mBEEF predicts that barium palladium oxide (BaPd$_{2}$O$_{4}$) (space group P2$_{1}$/m, No. 11) has a conduction-band effective mass of 1.88 m₀.

DFT (PBEsol) gives sodium beryllium arsenide (NaBeAs) (space group P4/nmm, No. 129) (remark: doubtful: two programs disagree under PBEsol) a conduction-band effective mass of 0.34 m₀.

DFT-LDA gives magnesium cadmium mercury sulfide (MgCd$_{2}$HgS$_{4}$) (space group P3m1, No. 156) a conduction-band effective mass of 0.11 m₀.

DFT (PBEsol) predicts that strontium hafnium oxide (Sr$_{4}$Hf$_{3}$O$_{10}$) (space group I4/mmm, No. 139) (at 15 GPa) has a conduction-band effective mass of 0.45 m₀.

r²SCAN+D3(BJ)-ATM gives CsNbO3 (space group R3m) a conduction-band effective mass of 1.62 m₀.

DFT (PBEsol) predicts that gallium aluminum nitride (GaAlN$_{2}$) (space group Cm, No. 8) (-2.4% biaxial strain in the (001) plane) has a conduction-band effective mass of 0.26 m₀.

MS2 gives Al1 Au1 Ge1 Se4 (space group I$\bar{4}$, No. 82) a conduction-band effective mass of 0.15 m₀.

DFT-LDA gives cesium magnesium zinc arsenide (CsMg$_{2}$Zn$_{2}$As$_{3}$) (space group Pmmm, No. 47) a conduction-band effective mass of 0.11 m₀.

TASK gives Ne (space group Im-3m) a conduction-band effective mass of 0.78 m₀. Measurements on Ne (solid, Fm-3m) find an electron mass of 0.5 m_e (from Wannier series of Xe impurity, impurity exciton spectra).

DFT (PBEsol) gives calcium orthogermanate (space group Ama2, No. 40) (on the lattice of Sr2GeO4) a conduction-band effective mass of 0.40 m₀.

WC gives KAuCl4 (space group P21/c) (+2.4% uniaxial strain along [010]) a conduction-band effective mass of 0.97 m₀.

TASK gives barium calcium sulfide (Ba$_{3}$CaS$_{4}$) (space group P4/mmm, No. 123) a conduction-band effective mass of 0.47 m₀.

AK13 gives tritin tetroxide (space group P2$_{1}$/c, No. 14) (+1.5% uniaxial strain along [001], other dimensions held) a conduction-band effective mass of 0.66 m₀.

DFT-LDA predicts that Al2SeSCl2 (space group Pm) has a conduction-band effective mass of 0.37 m₀.

rev-vdW-DF2 gives hafnium tin sulfide (HfSn$_{2}$S$_{6}$) (space group C2/m, No. 12) a conduction-band effective mass of 0.67 m₀.

hybrid DFT (HSE06) gives uranium cadmium oxide (UCd$_{2}$O$_{5}$) (space group C2/c, No. 15) (remark: doubtful) a conduction-band effective mass of 8.56 m₀.

HISS predicts that β-Al2TiO5 (space group Cmcm) has a conduction-band effective mass of 2.39 m₀.

DFT (r2SCAN) predicts that a sheet of S4 Se1 Sn3 Te1 (remark: doubtful) has a conduction-band effective mass of 0.35 m₀.

DFT (r2SCAN) predicts that lithium zinc gallium sulfide (LiZn$_{2}$GaS$_{4}$) (space group I$\bar{4}$2m, No. 121) has a conduction-band effective mass of 0.25 m₀.

hybrid DFT (HSE06) gives Al4 B1 Ga1 P6 (space group P3m1, No. 156) a conduction-band effective mass of 0.24 m₀.

DFT (r2SCAN) predicts that CaIn2O4 (space group I4/mmm) has a conduction-band effective mass of 0.23 m₀.

HSE06+D3 predicts that C$_{4}$H$_{10}$F$_{4}$GeS$_{2}$ (space group P2$_{1}$/c, No. 14) has a conduction-band effective mass of 3.16 m₀.

hybrid DFT (HSE06) predicts that As1 Na2 O4 Tl1 (space group I$\bar{4}$2m, No. 121) has a conduction-band effective mass of 0.67 m₀.

DFT (PBEsol) gives Ba1 Ge1 Na2 S1 Se3 (space group P1, No. 1) (remark: doubtful: it relaxed to a cell whose proportions differ from the given one's by over 8%) a conduction-band effective mass of 0.46 m₀.